DFT results

At the revPBE+D3(BJ) level, an isolated sheet of BiTeI (P3m1) (N = 2 layers) shows a cleavage energy of 0.47 J/m2. According to DFT-LDA, an isolated sheet of GaS (R$\bar{3}$m) (N = 3 layers) (remark: doubtful: it includes the strain energy of another functional's geometry) has a cleavage energy of 0.16 J/m2. At the PBE+D3(BJ) level, an isolated sheet of CuSnO$_2$ (P4mm) (N = 2 layers) (remark: doubtful) shows a cleavage energy of 0.39 J/m2. According to r²SCAN+D3(BJ), a sheet of HfZrS4 (C2/m) (2 layers) has a cleavage energy of 0.35 J/m2. According to PBE+D3(BJ), an isolated sheet of α-TiCl$_3$ (1L) has a cleavage energy of 0.23 J/m2. At the PET-MAD-S 1.6+D3(BJ) (machine-learned potential) level, an isolated sheet of ordered W$_{0.5}$Mo$_{0.5}$S$_{1.5}$Se$_{0.5}$ (Cm) (N = 2 layers) shows a cleavage energy of 0.53 J/m2. According to PBEsol+D3(BJ), a sheet of 6H-CdI2 (P3m1) (3 layers) has a cleavage energy of 0.39 J/m2. At the PBE+D3(BJ) level, a sheet of W3S4Se2 (Cm) (1 layer) shows a cleavage energy of 0.56 J/m2. At the rev-vdW-DF2 level, a sheet of ScGe2SbS5 (P3m1) (1 layer) shows a cleavage energy of 0.37 J/m2. At the PBE+D3(BJ) level, an isolated sheet of α-SnO (P4/nmm) (N = 2 layers) shows a cleavage energy of 0.57 J/m2. At the PBE+D3(BJ) level, a sheet of TlGaSSe (P3m1) (2 layers) shows a cleavage energy of 0.34 J/m2. According to DFT-LDA, a sheet of monoclinic InSe (C2/m) (3 layers) has a cleavage energy of 0.39 J/m2.